Computed values

Compound; Space group; Case; Method; Result
KCoMnAs2; I-4m2; (100) surface, 3.8 Å film; DFT-PBEsol; "avg. NN distance rNN 2.480 angstrom; extent of the slab's atomic coordinates along the surface normal 4.575 angstrom; minimum nearest-neighbour distance 2.190 angstrom"
bct elemental tin; No. 139; substitutional In, 1 in every 32 substituted; DFT-PBEsol; "lattice constant a 3.986 angstrom; c 3.316 angstrom; average of the 14 shortest interatomic distances from the doping site 3.486 angstrom; relative variation of the volume per atom 0.111 %"
zinc-blende SiGe; F-43m; (110) surface, 5.9 Å film, hydrogen-capped; PBE0@PBE; VBM depth below vacuum 5.40 eV
Be2Zn6S6TeSe; No. 6; Bi replacing S (site 4 of 6), 1 in every 12 substituted; PET-OMat-S (machine-learned potential); substitutional energy 3.51 eV